Computed values

Si2CGe [P3m1], +2.4% biaxial strain in the (0001) plane | DFT (r2SCAN) (remark: doubtful) | bulk resistivity at room temperature 121.5 μΩ-cm